{"formula": "BaIn6Ga2", "sg": "#123", "xc": "PBEsol", "a [angstrom]": 4.578, "c lattice constant [angstrom]": 10.97, "density ρ [g/cm³]": 6.975, "average nearest-neighbor distance [angstrom]": 2.950, "average distance from Ga to its 5 nearest neighbors [angstrom]": 2.809}
{"formula": "PdAu4In", "sg": "#12", "case": "(100) surface, 4.3 Å thick", "xc": "PBEsol", "E_vac − EF [eV]": 5.1}
{"formula": "SnSeTe", "sg": "#62", "xc": "PBEsol", "formation energy per atom [eV atom⁻¹]": -0.2}
{"formula": "NbNi2Al5", "sg": "#139", "case": "(100) surface, 3.9 Å thick", "xc": "r2SCAN", "surface energy per unit area [J m⁻²]": 1.9}
{"formula": "Rb2PdI2Br4", "sg": "#139", "case": "Te(Br) defect, 1/16 substitution", "xc": "HSE06", "theoretical largest gap near EF [eV]": 0.777, "theoretical highest occupied to lowest unoccupied eigenvalue gap [eV]": 0.000}
{"formula": "Sn5Ge7", "sg": "#115", "case": "In(Ge) defect (site 4 of 4), 1/14 substitution", "xc": "HSE06", "DOS within ~0.4 eV of EF [states/eV per atom]": 0.117}
{"formula": "SrBi2O4", "sg": "#12", "case": "Na(Sr) defect, 1/4 substitution", "xc": "r2SCAN+D3(BJ)-ATM", "total magnetization of the cell [μB]": 1, "maximum atom-resolved spin moment [μB]": 0.438}
{"formula": "baddeleyite-type TaNO", "case": "Zn(Ta) defect, 1/8 substitution", "xc": "r2SCAN", "total magnetization of the cell [μB]": 1, "maximum atom-resolved spin moment [μB]": 0.298}